compound, space group, theory, result
protactinium nickel silicide (Pa2NiSi3), Pmm2, DFT-r2SCAN, free-carrier plasma energy without interband screening 2.73 eV; lowest of the three principal unscreened plasma energies 2.05 eV; lowest volume plasmon energy E_p 16.60 eV; opaque-surface solar absorptance α_sol 45 %; luminous transmittance of a 10 nm thick film 25 %; spectral width of the indefinite-permittivity range 0.00 eV
Y12Co5Ga intermetallic, Immm, DFT-r2SCAN, per-atom electron population of the occupied Ga(4p) states 2.7; occupied Ga 4p band centre relative to E_F -1.39 eV